Compound; Symmetry; Theory; Remark; net spin moment [Bohr magnetons per atom]
monoclinic TlSc8Se3S9; Pm; r²SCAN; -; 0.00
triclinic K2BiS2; P-1; r2SCAN+rVV10; -; 0.00
trigonal Sc2ZrB4Bi2; P-3m1; r²SCAN; -; 0.00
cubic Hf3Os4Ga; Im-3m; r²SCAN; -; 0.00
monoclinic Ge4SiS6; Cc; r2SCAN+D4; -; 0.00
orthorhombic MgTa6O16; Pmm2; r²SCAN; -; 0.00
tetragonal YNiP2; I-4m2; r²SCAN; -; 0.00
LaCd11; I41/amd; r²SCAN; -; 0.00
Magnéli phase Ti7O13; -; r2SCAN+U; the magnetic order is undecided; 0.05
tetragonal TiTa3S2; P4/nmm; vdW-DF3-opt2; -; 0.00
orthorhombic Zr4Ge5As; Cmcm; r²SCAN; -; 0.00
Sr2Al2S5; P41212; HSE; -; 0.00
rhombohedral Si2C2O; R-3m; r²SCAN; -; 0.00
monoclinic NbB3O7; Cm; r²SCAN; -; 0.00
orthorhombic NaSr2Ir6Be2B4; Fddd; r²SCAN; -; 0.00
rhombohedral BaReF6; R-3m; r²SCAN; the magnetic order is undecided; 0.38
tetragonal Bi4Cu8O4S7; I4/mmm; r2SCAN+rVV10; -; 0.00
orthorhombic Mg4TiNbRh4; Cmmm; r²SCAN; -; 0.00
tetragonal Li3SbTe4; I-42m; r2SCAN+rVV10; -; 0.00
cubic Ba4Te3; I-43d; r2SCAN+rVV10; -; 0.28
tetragonal CsPt50; I4/m; GGA-PBEsol; -; 0.00
triclinic Ir2SiO5; P-1; HSE; -; 0.00
tetragonal Pd8AsS; P-4; HSE; -; 0.00
orthorhombic KC2Sb; Immm; r²SCAN; -; 0.00
hexagonal ZrTiRh6; P6_3/mmc; r²SCAN; -; 0.00
MoGeSi; I4mm; r²SCAN; -; 0.00
Cs2O; P-3m1; optB86b-vdW; -; 0.00
monoclinic As2S15; C2/c; r2SCAN+rVV10; -; 0.00
V2OF8; Cc; r2SCAN+U+rVV10; -; 0.00
tetragonal Pt2CoGa; I4/mmm; r²SCAN; -; 0.55
orthorhombic Ni2SiP; Pbcm; r²SCAN; -; 0.00
rhombohedral Ca4Rh3Cu3Ga2; R-3m; r²SCAN; -; 0.00